{"compound": "monoclinic HfO2", "space_group": "P21/c", "system": "C on O's site next to Ta on Hf's site, charge -2, spin 1/2, on the O site with 4 Hf at a mean 2.20 Å, about C1 symmetry, nucleus: Hf with 7 O at 2.05 to 2.26 Å, 3.43 Å from the atom with the most spin", "method": "DD-PBE0 on HSE06 geometries", "remark": "hardly checked against measurements for such a metal; the isotropic part lacks core polarization", "isotropic component of the ¹⁷⁷Hf hyperfine tensor [MHz]": 14.3, "axial part (A∥ − A_iso)/2 of the ¹⁷⁷Hf hyperfine tensor [MHz]": 0.27}